- SnRhHf in No. 189: DFT (r2SCAN) colour CIELAB (L*) 77, colour CIELAB (a*) -3, colour CIELAB (b*) 0.00, colour CIELAB (C*) 3